Simulation summary

r2SCAN meta-GGA predicts that an O atom (bonded to 2 In, 1 Ga and 1 Zn; 3.47 Å from the defect) at interstitial H (charge +1; as a hydroxyl; nearest metals Ga at 2.3 Å, In at 2.6 Å, In at 2.7 Å, In at 2.9 Å and In at 2.9 Å) in amorphous InGaZnO_x (In/Ga/Zn molar ratio 2/3/1) (remark: not checked against measurements; a learned potential made the glass; without the cell's charged background, about 0.2 eV higher per unit of positive charge; with the core hole its sign may differ) has an initial-state O 1s binding energy relative to the average for oxygen in the defect-free film of -0.28 eV and an initial-state ΔBE(O 1s) vs. the same atom without the defect of 0.11 eV.